butanal adsorbed on Si(100)-(2×1), with one OH and one H on each dimer, and every OH on the same side of the row, coverage 0.85 per nm², reacted: its O on 1 Si, 1 of its C on 1 Si, inserted into a surface bond, and in the surface 1 Si-Si bond opened by RPBE-D3//r2SCAN+rVV10 (remark: not checked against measurements; other products may be lower) => reactive adsorption energy relative to the gas-phase molecule (negative = exothermic) -1.38 eV
Me3Ga on the clean (111) face of Cu2O, coverage 0.81 per nm², reacted: split into GaC2H6 (on O) and CH3O (with O from the surface, unbound), 1 Ga-C bond opened by r2SCAN+rVV10 (remark: not checked against measurements; other products may be lower) => reactive adsorption energy relative to the gas-phase molecule (negative = exothermic) -2.36 eV
AlMe2Cl adsorbed on α-cristobalite SiO2(101) with 4.9 OCH3 per nm², coverage 0.61 per nm², reacted: split into AlCH3Cl (on O) and C2H6 (with CH3 from the surface, unbound), 1 Al-C bond opened by rev-vdW-DF2//r2SCAN+rVV10 (remark: not checked against measurements; counts from the monomer, though the vapour can be largely dimers; other products may be lower) => reactive adsorption energy relative to the gas-phase molecule (negative = exothermic) -3.03 eV
ZrCp(NMe2)3 adsorbed on bare rutile TiO2(110), coverage 0.87 per nm², reacted: split into ZrC9H17N2 (on O and Ti) and C2H6N (on Ti), 1 Zr-N bond opened by r2SCAN+rVV10 (remark: not checked against measurements; depends on the slab's thickness; other products may be lower) => reactive adsorption energy relative to the gas-phase molecule (negative = exothermic) -4.28 eV
H2S on hydroxylated wz-ZnO(10-10) (3.0 terminal OH, 3.0 bridging OH, 3.0 H2O per nm²), coverage 0.75 per nm², reacted: split into SH (on Zn) and H (on O), 1 S-H bond opened by HSE06-D3//r2SCAN+rVV10 (remark: not checked against measurements; other products may be lower) => reactive adsorption energy relative to the gas-phase molecule (negative = exothermic) -0.73 eV
ZrCl4 + clean bixbyite In2O3(111) system, coverage 0.56 per nm², reacted: split into ZrCl3 (on In and O) and Cl (on In), 1 Zr-Cl bond opened by ωB97M-V//r2SCAN+rVV10 (remark: not checked against measurements; other products may be lower) => reactive adsorption energy relative to the gas-phase molecule (negative = exothermic) -3.76 eV
NH3 adsorbed on GaN(0001) with OH on 3/4 of the top Ga atoms and H2O on the remaining 1/4, coverage 0.95 per nm², reacted: NH4 (with H from the surface, unbound) by HSE06-D3//r2SCAN+rVV10 (remark: not checked against measurements; the slab has an unscreened polarization field; the surface is metastable, as it has a lower form; other products may be lower) => reactive adsorption energy relative to the gas-phase molecule (negative = exothermic) -0.97 eV
Hf(OEt)4 adsorbed on TiN(111), with a full layer of O in the places of the next N, coverage 0.68 per nm², reacted: split into HfC6H15O3 (on O) and C2H5O (on Ti), 1 Hf-O bond opened by vdW-DF2 (remark: not checked against measurements; an idealized termination; counts from the monomer, though the vapour can be largely dimers; other products may be lower) => reactive adsorption energy relative to the gas-phase molecule (negative = exothermic) -2.97 eV
adsorbed H2S on a bare monoclinic HfO2 (001) surface, coverage 0.95 per nm², reacted: split into SH (on Hf) and H (on O), 1 S-H bond opened by rev-vdW-DF2//r2SCAN+rVV10 (remark: not checked against measurements; the surface is metastable, as it has a lower form; other products may be lower) => reactive adsorption energy relative to the gas-phase molecule (negative = exothermic) -2.03 eV
C2H2 on (2×1) Si0.5Ge0.5(100) with the dimer dangling bonds saturated by hydrogen, one H per dimer atom, coverage 0.82 per nm², reacted: 1 of its C on 1 Ge, 1 of its C on 1 Si, inserted into a surface bond, and in the surface 1 Ge-Si bond opened by HSE06-D3//r2SCAN+rVV10 (remark: not checked against measurements; one random arrangement of the alloy; other products may be lower) => reactive adsorption energy relative to the gas-phase molecule (negative = exothermic) -2.01 eV
PhSH adsorbed on hydroxylated monoclinic ZrO2(-111), with 4.5 bridging OH per nm², coverage 0.75 per nm², reacted: split into C6H5S (on Zr) and H (on O), 1 S-H bond opened by RPBE-D3//r2SCAN+rVV10 (remark: not checked against measurements; other products may be lower) => reactive adsorption energy relative to the gas-phase molecule (negative = exothermic) -1.39 eV
HCl on unpassivated GaAs(110), coverage 0.74 per nm², reacted: split into Cl (on Ga) and H (on As), 1 Cl-H bond opened by r2SCAN+rVV10 (remark: this method missed its lab check; other products may be lower) => reactive adsorption energy relative to the gas-phase molecule (negative = exothermic) -1.09 eV
WCl5 on an initially clean (111) surface of CoSi2, topmost layers Si-Co-Si, coverage 0.91 per nm², reacted: split into WCl2 (on Co and Si), 2 × Cl (on Si) and Cl (on Co and Si), 3 W-Cl bonds opened by r2SCAN+rVV10 (remark: not checked against measurements; other products may be lower) => reactive adsorption energy relative to the gas-phase molecule (negative = exothermic) -4.73 eV
SiH2 on Ir(111) precovered with 0.25 ML O in fcc sites, (2×2) cell, coverage 0.98 per nm², reacted: split into SiH (on Ir and O) and H (on Ir), 1 Si-H bond opened by vdW-DF2 (remark: not checked against measurements; other products may be lower) => reactive adsorption energy relative to the gas-phase molecule (negative = exothermic) -4.13 eV
amorphous Si3N4 with 4.3 NH2 and 4.3 NH per nm², with adsorbed MoF6, coverage 0.86 per nm², reacted: split into MoF5 (on N) and F (on Si), 1 Mo-F bond opened by rev-vdW-DF2//r2SCAN+rVV10 (remark: not checked against measurements; one small patch, and a learned potential made the glass; the surface is metastable, as it has a lower form; other products may be lower) => reactive adsorption energy relative to the gas-phase molecule (negative = exothermic) -3.01 eV
atomic oxygen on hydrogen-terminated germanium (110) with one hydrogen per top-layer germanium atom, coverage 0.74 per nm², reacted: OH (with H from the surface, on Ge) by HSE06-D3//r2SCAN+rVV10 (remark: not checked against measurements; other products may be lower) => reactive adsorption energy relative to the gas-phase molecule (negative = exothermic) -5.25 eV
HfCp2Me2 adsorbed on bare W(110), coverage 0.88 per nm², reacted: split into HfC10H10 (on W) and 2 × CH3 (on W), 4 Hf-C bonds opened by r2SCAN+rVV10 (remark: this method missed its lab check; other products may be lower) => reactive adsorption energy relative to the gas-phase molecule (negative = exothermic) -3.43 eV
Pt(MeCp)Me3 adsorbed on bare NiSi(010), in the setting Pnma, whose b is the shortest axis, coverage 0.89 per nm², reacted: split into PtC8H13 (on Si) and CH3 (on Si), 1 Pt-C bond opened by r2SCAN+rVV10 (remark: not checked against measurements; the thin slab distorts; the surface is metastable, as it has a lower form; other products may be lower) => reactive adsorption energy relative to the gas-phase molecule (negative = exothermic) -3.02 eV
SiMe3Cl adsorbed on bare α-MoO3(010), coverage 0.77 per nm², reacted: split into SiC2H6Cl (on O) and CH3O (with O from the surface, unbound), 1 Si-C bond opened by rev-vdW-DF2//r2SCAN+rVV10 (remark: not checked against measurements; other products may be lower) => reactive adsorption energy relative to the gas-phase molecule (negative = exothermic) -0.31 eV
NbCl5/Rh(111), clean surface, coverage 1.01 per nm², reacted: split into NbCl4 (on Rh) and Cl (on Rh), 1 Nb-Cl bond opened by rev-vdW-DF2 (remark: the same calculation in r2SCAN+rVV10 missed its lab check; other products may be lower) => reactive adsorption energy relative to the gas-phase molecule (negative = exothermic) -3.75 eV
AlMe2(OiPr) adsorbed on bare α-Al2O3(0001), coverage 0.73 per nm², reacted: split into AlC4H10O (on Al and O) and CH3 (on Al), 1 Al-C bond opened by ωB97M-V//r2SCAN+rVV10 (remark: not checked against measurements; counts from the monomer, though the vapour can be largely dimers; other products may be lower) => reactive adsorption energy relative to the gas-phase molecule (negative = exothermic) -5.12 eV
HfCp2Cl2 adsorbed on bare Ru(0001), coverage 0.99 per nm², reacted: split into HfC10H10Cl (on Ru) and Cl (on Ru), 1 Hf-Cl bond opened by rev-vdW-DF2 (remark: the same calculation in r2SCAN+rVV10 missed its lab check; other products may be lower) => reactive adsorption energy relative to the gas-phase molecule (negative = exothermic) -2.30 eV
SiH(NMe2)3 adsorbed on bare AlN(10-10), coverage 1.08 per nm², reacted: split into SiC4H13N2 (on Al and N) and C2H6N (on Al), 1 Si-N bond opened by HSE06-D3//r2SCAN+rVV10 (remark: not checked against measurements; other products may be lower) => reactive adsorption energy relative to the gas-phase molecule (negative = exothermic) -4.48 eV
InCl3/Cu(111), clean surface, coverage 1.14 per nm², reacted: split into InCl (on Cu) and 2 × Cl (on Cu), 2 In-Cl bonds opened by rev-vdW-DF2 (remark: the same calculation in r2SCAN+rVV10 missed its lab check; counts from the monomer, though the vapour can be largely dimers; other products may be lower) => reactive adsorption energy relative to the gas-phase molecule (negative = exothermic) -2.56 eV
AlCl3 adsorbed on fluorinated rutile GeO2(110), with 5.6 terminal F and 5.6 bridging F per nm², coverage 0.93 per nm², reacted: split into AlFCl2 (with F from the surface, on F) and Cl (on Ge), 1 Al-Cl bond opened by rev-vdW-DF2//r2SCAN+rVV10 (remark: not checked against measurements; depends on the slab's thickness; counts from the monomer, though the vapour can be largely dimers; other products may be lower) => reactive adsorption energy relative to the gas-phase molecule (negative = exothermic) -0.92 eV
CF2 adsorbed on bare Mo(110), coverage 0.89 per nm², reacted: split into CF (on Mo) and F (on Mo), 1 C-F bond opened by r2SCAN+rVV10 (remark: this method missed its lab check; other products may be lower) => reactive adsorption energy relative to the gas-phase molecule (negative = exothermic) -5.26 eV
AlMe2(OiPr) adsorbed on bare RuAl(110), coverage 1.00 per nm², reacted: split into AlC4H10O (on Al and Ru) and CH3 (on Ru), 1 Al-C bond opened by rev-vdW-DF2 (remark: the same calculation in r2SCAN+rVV10 missed its lab check; counts from the monomer, though the vapour can be largely dimers; other products may be lower) => reactive adsorption energy relative to the gas-phase molecule (negative = exothermic) -2.69 eV
B2H6 on an initially clean, non-crystalline InGaZnO4 surface, coverage 0.86 per nm², reacted: split into B2H5 (on O) and H (on O), 1 B-H bond opened by r2SCAN+rVV10 (remark: not checked against measurements; electrons probably enter the slab's conduction band, so it's sensitive to the cell and method; one small patch, and a learned potential made the glass; other products may be lower) => reactive adsorption energy relative to the gas-phase molecule (negative = exothermic) -1.24 eV
AlMe3 adsorbed on bare tetragonal SrTiO3(001), TiO2-ended, coverage 0.83 per nm², reacted: split into AlCH3 (on O and Sr) and 2 × CH3 (on Ti), 2 Al-C bonds opened by ωB97M-V//r2SCAN+rVV10 (remark: not checked against measurements; the real surface's reconstruction is left out; counts from the monomer, though the vapour can be largely dimers; other products may be lower) => reactive adsorption energy relative to the gas-phase molecule (negative = exothermic) -3.64 eV